DFT results

We ran r2SCAN on the (101) surface of ZrCoSi (space group Pnma) and found that its E_vac − EF is 3.44 eV.
When the (331) face of Zr (space group Fm3̄m) is calculated with r2SCAN, the E_vac − EF is 3.50 eV. Experimentally, Zr (P63/mmc) has a work function of 4.05 eV (thermionic).
When the (111) face of Ti-Tc compound TiTc (space group Pm3̄m) is calculated with r2SCAN, the E_vac − EF is 3.93 eV.
We ran r2SCAN on the (131) surface of Sc5Se6 (space group C2/m) and found that its E_vac − EF is 3.32 eV.
When the (303̄2) face of Sc-Pt-In compound ScPtIn (space group P6̄2m) is calculated with r2SCAN, the E_vac − EF is 4.00 eV.
When the (111) face of Fe-Al compound FeAl₆ (space group Cmcm) (without spin polarization) is calculated with r2SCAN, the E_vac − EF is 4.32 eV.
We ran r2SCAN on the (111) face of barium copper selenide BaCu₃Se₃ (space group Pm3̄n) and found that its E_vac − EF is 4.43 eV.
We ran r2SCAN on the (011) surface of Ba2CaSn2N2 (space group P21/m) and found that its E_vac − EF is 2.89 eV.
We ran r2SCAN on the (112̄1) face of Ba-Ag-Zn compound BaAg₂Zn₃ (space group P6/mmm) and found that its E_vac − EF is 2.90 eV.
When the (103) face of gadolinium cobalt germanide GdCo₂Ge₂ (space group I4/mmm) is calculated with r2SCAN, the E_vac − EF is 4.17 eV.
When the (001) face of Ag-Zn-In compound Ag₆ZnIn₂ (space group Cmcm) is calculated with r2SCAN, the E_vac − EF is 4.48 eV.
When the (301) face of Fe-Co-Ni compound FeCo₄Ni₄ (space group I4/mmm) is calculated with r2SCAN, the E_vac − EF is 4.94 eV.